Formula  Space group  Case  Method  Remark  Result
Mg3Bi2  -  (0001) film, about 14 Å thick  r2SCAN  -  calculated bandgap 0.72 eV
cubic Cs₃SO₄F  P4̄3m  Cl atom occupying a F lattice site, 1 in 4  PBEsol  -  substitution energy E_sub 1.93 eV
trigonal Ag₂IrF₆  P3̄1m  Hg atom occupying an Ag lattice site, 1 in 6  LDA  -  near-Fermi-level density of states (DOS, window half-width ≈ 0.4 eV) 0.666 states/eV per atom; spin polarization near EF -25.94 %; total spin moment per cell 1.986 μB; maximum local spin moment 0.423 μB
TiNb3B4  Pmm2  C substituting for B (site 4 of 4), 1 in 16  PBEsol  -  substitution energy E_sub 0.81 eV
monoclinic InGa₃Se₃S  Pm  isolated sheet, 2 layers  r2SCAN+D3(BJ)  doubtful  ionization energy 5.65 eV
orthorhombic La₅IrGa₂(100)  Pbam  11.9 Å film  PBEsol  -  near-Fermi-level density of states (DOS, window half-width ≈ 0.2 eV) 1.110 states/eV per atom
monoclinic K₂HgSeTe  P2₁/m  -  HSE06  -  calculated widest gap in the density of states around EF 1.500 eV; calculated energy gap between occupied and unoccupied states 1.500 eV
orthorhombic SrFe₂ZrO₆  Pmn2₁  -  WC  not the ground state; doubtful: it includes the strain energy of another functional's geometry  formation energy per atom -2.39 eV atom⁻¹
delafossite CuGaO₂  -  Nb atom occupying a Ga lattice site, 14.3% Nb  HISS  doubtful  total spin moment per cell 2 μB
monoclinic La₃Pt₄Ga₄  C2/m  Ni atom occupying a Pt lattice site (6-fold site), 1 in 12  r2SCAN  -  substitution energy E_sub 1.47 eV
triclinic Cd₃Hg₂STe₄(010)  P1  9.0 Å film  PBEsol  -  EA 4.13 eV
tetragonal Hf₃TiIn₂Al₂  I4mm  -  PBEsol  -  compression modulus 112 GPa
monoclinic InGa₅Sb₃BiAs₂  Pm  -  HSE06  -  calculated bandgap 0.00 eV
C54 TiSi₂  Fddd  Cd atom occupying a Si lattice site, 6.25% Cd  r2SCAN  -  near-Fermi-level density of states (DOS, window half-width ≈ 0.4 eV) 0.420 states/eV per atom
orthorhombic BaIrP(001)  Cmce  15.4 Å film  HSE06  -  work function φ 3.93 eV
MnNiN2  I-42d  -  optB88-vdW  -  near-Fermi-level density of states (DOS, window half-width ≈ 0.4 eV) 0.714 states/eV per atom
monoclinic HfZrS₄  P2/m  -  r2SCAN+D3(BJ)  -  cell volume per atom 22.9 Å³ per atom
trigonal Au₂Cu₃InSn₆  P3̄m1  neutral antisite Cu on the Sn sublattice (site 1 of 3), 36-atom cell  r2SCAN  -  mean outward relaxation of the nearest neighbours around the defect -0.194 Å; largest displacement of a host atom 0.512 Å
orthorhombic W₃Mo₅  Pmm2  -  PBEsol  -  near-Fermi-level density of states (DOS, window half-width ≈ 0.4 eV) 0.584 states/eV per atom; VRH shear modulus G 135.9 GPa; aggregate Young's modulus Y (VRH) 353.6 GPa; Hill-averaged Poisson ratio 0.301
trigonal TiSnTaSe₆  P3m1  As atom occupying a Se lattice site (site 6 of 6), 1 in 24  r2SCAN+D3(BJ)  doubtful  substitution energy E_sub 1.11 eV
cubic Nb₃Sb₂Te₅  I4̄3m  -  r2SCAN  -  lattice constant a 9.895 Å
orthorhombic BeZn₄Se₃Te₂(100)  Imm2  4.0 Å film  MS-PBEl  -  ionization energy 5.35 eV
tetragonal Hf₂Zr₃N₅  I4/mmm  neutral N vacancy (next to 1 Hf and 5 Zr), 50-atom cell, from the pure elements  r2SCAN  -  defect formation energy 3.45 eV
orthorhombic KPdH  Cmcm  neutral K vacancy, 36-atom cell  r2SCAN+D3(BJ)-ATM  doubtful  total spin moment per cell 0.237 μB; maximum local spin moment 0.088 μB
orthorhombic Sc₆InGa₅  Immm  neutral antisite Sc on the Ga sublattice (site 2 of 3), 24-atom cell, from the pure elements  PBEsol  -  defect formation energy 0.87 eV
chalcopyrite ZnSiAs₂  I4̄2d  Be atom occupying a Si lattice site, 1 in 8  BEEF-vdW  doubtful: it includes the strain energy of another functional's geometry  substitution energy E_sub 0.92 eV
Mg5Sn2  C2/c  neutral Mg-on-Sn antisite, 28-atom cell  HSE06  -  near-Fermi-level density of states (DOS, window half-width ≈ 0.4 eV) 0.301 states/eV per atom
HfSeH2  R-3m  sheet, 3 layers  LDA  -  calculated direct band gap 0.732 eV
monoclinic Y₃Sc₂AlN₆(010)  C2/m  4.9 Å film  r2SCAN+rVV10  -  calculated bandgap 0.00 eV
monoclinic KAuBr₃  C2/m  -  PBEsol  -  formation energy per atom -0.95 eV atom⁻¹
monoclinic Y₆Te₃Se₂  C2/m  P atom occupying a Se lattice site, 1 in 6  PBEsol  -  near-Fermi-level density of states (DOS, window half-width ≈ 0.4 eV) 0.606 states/eV per atom
anti-PbCl2-type Rb₂Te(010)  -  8.2 Å film  optB88-vdW  -  calculated direct band gap 1.169 eV